compound	symmetry	functional	density of states within about 0.4 eV of the Fermi level [states/eV per atom]
Au₃O₄	P2₁/c	SCAN+rVV10	0.359